## rutile ZnF2 (space group P42/mnm)
PBE results
remark: without LO-TO splitting
highest-frequency Γ mode without LO–TO splitting: 480 cm-1
experiment: highest zone-centre phonon 522 cm⁻¹ (rutile, B2g Raman)

## A15 V3Si (space group Pm-3n)
r²SCAN results
remark: without LO-TO splitting
highest-frequency Γ mode without LO–TO splitting: 350 cm-1

## In2GaAs3 (space group Imm2)
PET-OMAD-S+D3(BJ) (machine-learned potential) results
remark: without LO-TO splitting
highest-frequency Γ mode without LO–TO splitting: 257 cm-1

## Ca3SbPO8 (space group R3m)
SevenNet-0 (machine-learned potential) results
remark: without LO-TO splitting
highest-frequency Γ mode without LO–TO splitting: 960 cm-1

## Sn2PbSi (space group P3m1)
PBE results
remark: without LO-TO splitting
highest-frequency Γ mode without LO–TO splitting: 291 cm-1

## Ta5VC6 (space group C2/m)
PET-OMat-S (machine-learned potential) results
remark: without LO-TO splitting
highest-frequency Γ mode without LO–TO splitting: 695 cm-1

## SnCdS2 (space group P4/mmm), +2% uniaxial strain along [100]
PBEsol results
remark: without LO-TO splitting
highest-frequency Γ mode without LO–TO splitting: 202 cm-1

## CoTi2O4 (space group Fd-3m)
MACE-MPA-0 (machine-learned potential) results
remark: without LO-TO splitting
highest-frequency Γ mode without LO–TO splitting: 489 cm-1